TiSiO₄ (F-43m) was studied in GGA-PBEsol, where its lattice parameter along the a axis equals 7.908 angstrom, its theoretical density equals 1.880 g cm⁻³ and its mean nearest-neighbor separation equals 1.655 angstrom.
Within GGA-PBEsol, AgAuSe (Cmcm) (on the lattice of AgAuS) is found to have a mean nearest-neighbor separation of 2.485 angstrom and an average distance from the Se site to its 4 nearest neighbors of 2.505 angstrom.